Calculated properties

Sc3Te2S2 [C2/m] was studied in r²SCAN, where its % change in a per 1% change in cell volume equals 0.28, its percent change in lattice parameter b per 1% change in volume equals 0.33 and its percent c-axis strain at 1% volumetric strain equals 0.39.
Within r²SCAN, Ba2La2ZnW2O12 [R-3] is found to have a % change in a per 1% change in cell volume of 0.26 and a percent c-axis strain at 1% volumetric strain of 0.48.